| compound | space group | system | functional | result |
|---|---|---|---|---|
| trigonal Li13Sn5 | P-3m1 | at p = 3 GPa | WC | average DOS within approximately ±0.4 eV of the Fermi level 0.178 states/eV per atom |
| orthorhombic GeMn5NiSn | Amm2 | under uniaxial strain of -0.5% in the [001] direction | PBE | magnetic moment per atom 1.11 μB per atom |